{"compound": "CdZnSeS", "space_group": "P3m1", "method": "r2SCAN", "first-neighbor distance r(Zn–S) [Å]": 2.43, "first-neighbor distance r(Zn–Se) [Å]": 2.45, "first-neighbor distance r(Cd–S) [Å]": 2.53}
{"compound": "Al2(CN2)3", "space_group": "#167", "method": "r2SCAN", "first-neighbor distance r(C–N) [Å]": 1.22, "first-neighbor distance r(Al–N) [Å]": 1.98}
{"compound": "NiAs-type LaI", "method": "r²SCAN+rVV10", "first-neighbor distance r(La–I) [Å]": 3.33}
{"compound": "NdZnPO", "space_group": "R-3m", "method": "r2SCAN", "first-neighbor distance r(Nd–O) [Å]": 2.37, "first-neighbor distance r(Zn–P) [Å]": 2.40}
{"compound": "BaAg4Te3 (barium silver telluride)", "space_group": "#123", "method": "r²SCAN+rVV10", "first-neighbor distance r(Ag–Te) [Å]": 2.88, "first-neighbor distance r(Ba–Te) [Å]": 3.63}
{"compound": "AgCuAl2Se4 (silver copper aluminum selenide)", "space_group": "#121", "method": "r2SCAN", "first-neighbor distance r(Al–Se) [Å]": 2.42, "first-neighbor distance r(Cu–Se) [Å]": 2.42, "first-neighbor distance r(Ag–Se) [Å]": 2.61}
{"compound": "Y2MgTe4", "space_group": "Fd-3m", "method": "r²SCAN+rVV10", "first-neighbor distance r(Mg–Te) [Å]": 2.79, "first-neighbor distance r(Y–Te) [Å]": 3.07}
{"compound": "AgRu(PO4)2", "space_group": "#12", "method": "r2SCAN", "first-neighbor distance r(P–O) [Å]": 1.49, "first-neighbor distance r(Ru–O) [Å]": 1.92, "first-neighbor distance r(Ag–O) [Å]": 2.14}